Simulation summary

compound  space group  theory  calculated Eg^dir [eV]
Cu2InGaO4  P-3m1  PBE0  3.260